| formula | case | theory | remark | result |
|---|---|---|---|---|
| C substituting for Si close to the interface between Al2O3 and 4H-SiC(0001) | Al2O3/4H-SiC(0001) (Si-face), interface 1, depth 1.0 Å in the 4H-SiC, coordinated by 3 C + 1 O | HSE06 | one site in one model; one charge is only metastable; includes a wider rearrangement of the stack; this method missed its lab check | thermodynamic charge-state transition energy (+2/0) measured from the valence band top of 4H-SiC -0.06 eV; energy of the 4H-SiC CBM above the +2/0 transition level 3.20 eV; ε(+2/0) − E_VBM, a-Al2O3 1.53 eV; energy from the +2/0 transition level up to the amorphous Al2O3 CBM 3.90 eV; thermodynamic charge-state transition energy (+1/0) measured from the valence band top of 4H-SiC -0.28 eV; energy of the 4H-SiC CBM above the +1/0 transition level 3.42 eV |
| V_C near the SiO2/4H-SiC(11-20) interface | 0.7 Å past interface 1 into 4H-SiC, position bonded to 4 silicon atoms | HSE06 | one site in one model; includes a wider rearrangement of the stack; not converged with the cell's size; this method missed its lab check | thermodynamic charge-state transition energy (+2/+1) measured from the valence band top of 4H-SiC 1.18 eV; energy of the 4H-SiC CBM above the +2/+1 transition level 1.96 eV; ε(+2/+1) − E_VBM, a-SiO2 3.58 eV; energy from the +2/+1 transition level up to the amorphous SiO2 CBM 3.89 eV |